HISS gives the Cl-for-O substitution in amorphous In-Zn oxide with 5 In to every 1 Zn (E_F = E_C, with ½Cl₂ and ½O₂ as reference states) (remark: a learned potential made the glass; not checked against measurements; some sites trap no further electrons) a standard deviation over sites of the formation energy (charge +1) of 0.32 eV. B2GP-PLYP-D3(BJ)//ωB97X-D3(BJ) predicts that the ionizing collision of an electron with a free CF₃COF molecule producing CF₂CFO + F⁺ + 2e (parent molecule: trifluoroacetyl fluoride) (remark: this method's mean absolute error is over its lab check's limit) has a thermochemical threshold energy at 0 K of 22.25 eV.